Simulation summary

Task: estimate the r²SCAN+rVV10 result for Tl₂Mg₂Te₃ [#166].
Answer: density 6.63 g/cm³, energy above competing phases 45 meV/atom and cohesive energy 2.95 eV/atom

Task: estimate the r2SCAN result for SrIr₂Si₂ [#139].
Answer: density 9.84 g/cm³, energy above competing phases -124 meV/atom, cohesive energy 6.03 eV/atom and states at Fermi level 0.24 per eV per atom

Task: estimate the r²SCAN+rVV10 result for Zn4SiTe6 [P21].
Answer: density 5.47 g/cm³, energy above competing phases 19 meV/atom and cohesive energy 2.81 eV/atom

When CsLaZnTe3 (Cmcm) is measured, the density is 5.248 g/cm³ (orthorhombic, 153 K, calculated from X-ray cell).
Task: estimate the r²SCAN+rVV10 result for CsLaZnTe3 [Cmcm].
Answer: density 5.22 g/cm³, energy above competing phases -3 meV/atom and cohesive energy 3.72 eV/atom

Experiment gives TaSi2 (P6222) a density of 9.1 g/cm³ (C40).
Task: estimate the r2SCAN result for C40 TaSi2 [P6222].
Answer: density 9.11 g/cm³, energy above competing phases -104 meV/atom, cohesive energy 6.22 eV/atom and states at Fermi level 0.31 per eV per atom

Q: What does r2SCAN give for Ce₂CoGe [#38]?
A: The density is 7.55 g/cm³, the energy above competing phases is 120 meV/atom, the cohesive energy is 4.61 eV/atom and the states at Fermi level is 0.86 per eV per atom.

Q: What does r2SCAN give for SrPdAs [#194]?
A: The density is 6.28 g/cm³, the energy above competing phases is -48 meV/atom, the cohesive energy is 4.00 eV/atom and the states at Fermi level is 0.62 per eV per atom.

Q: What does r2SCAN give for Ca₂BeGe₂O₇ [#113]?
A: The density is 3.91 g/cm³, the energy above competing phases is 0 meV/atom and the cohesive energy is 5.58 eV/atom.

Task: estimate the r2SCAN result for Tl₃SeBr [#62].
Answer: density 7.63 g/cm³, energy above competing phases 18 meV/atom and cohesive energy 2.67 eV/atom

Task: estimate the r2SCAN result for BaGaSiH [#156].
Answer: density 4.72 g/cm³, energy above competing phases -10 meV/atom and cohesive energy 3.50 eV/atom

Q: What does r2SCAN give for PbTh(PO₄)₂ [#119]?
A: The density is 6.37 g/cm³ and the cohesive energy is 5.95 eV/atom.

When BaZrO3 (Pm-3m) is measured, the density is 6.232 g/cm³ (perovskite type, X-ray cell volume).
Task: estimate the r²SCAN+rVV10 result for cubic BaZrO3 [Pm-3m].
Answer: density 6.23 g/cm³, energy above competing phases -54 meV/atom and cohesive energy 7.02 eV/atom

Q: What does r2SCAN give for AlSiS₃ [#148]?
A: The density is 2.49 g/cm³, the energy above competing phases is 49 meV/atom and the cohesive energy is 4.34 eV/atom.

Task: estimate the r2SCAN result for cubic Pb₂Sb₂O₇.
Answer: density 8.32 g/cm³, energy above competing phases 93 meV/atom, cohesive energy 4.20 eV/atom and states at Fermi level 0.37 per eV per atom

Q: What does r2SCAN give for Tl2Pb5Bi2Te10 [R-3m]?
A: The density is 7.89 g/cm³, the energy above competing phases is 49 meV/atom, the cohesive energy is 2.76 eV/atom and the states at Fermi level is 0.56 per eV per atom.

Task: estimate the r²SCAN+rVV10 result for CaTh₄Co₄ [#59].
Answer: density 9.95 g/cm³, energy above competing phases 21 meV/atom, cohesive energy 5.45 eV/atom and states at Fermi level 0.67 per eV per atom

Task: estimate the r2SCAN result for BaPt [#194].
Answer: density 9.06 g/cm³, cohesive energy 4.74 eV/atom and states at Fermi level 0.25 per eV per atom

Q: What does r2SCAN give for K₄SiO₄ [#137]?
A: The density is 2.74 g/cm³ and the cohesive energy is 4.35 eV/atom.

Task: estimate the r2SCAN result for ScZrNi2Pb2 [P21/m].
Answer: density 9.83 g/cm³, energy above competing phases 142 meV/atom, cohesive energy 4.44 eV/atom and states at Fermi level 0.42 per eV per atom

Task: estimate the r2SCAN result for CsIr₂Si₂ [#70].
Answer: density 8.94 g/cm³, cohesive energy 5.26 eV/atom and states at Fermi level 0.506 per eV per atom

Task: estimate the r²SCAN+rVV10 result for CaPt₃S₄ [#223].
Answer: density 8.68 g/cm³, cohesive energy 5.06 eV/atom and states at Fermi level 0.032 per eV per atom

Task: estimate the r2SCAN result for Rb₄CdO₃ [#15].
Answer: density 4.25 g/cm³, energy above competing phases 9 meV/atom and cohesive energy 2.77 eV/atom

Q: What does r2SCAN give for Hg₂Ti₅N₄ [#164]?
A: The density is 8.63 g/cm³, the energy above competing phases is 41 meV/atom, the cohesive energy is 5.41 eV/atom and the states at Fermi level is 0.56 per eV per atom.

Q: What does r²SCAN+rVV10 give for Mg₂Zr₃ [#164]?
A: The density is 4.64 g/cm³, the energy above competing phases is 64 meV/atom, the cohesive energy is 4.26 eV/atom and the states at Fermi level is 0.90 per eV per atom.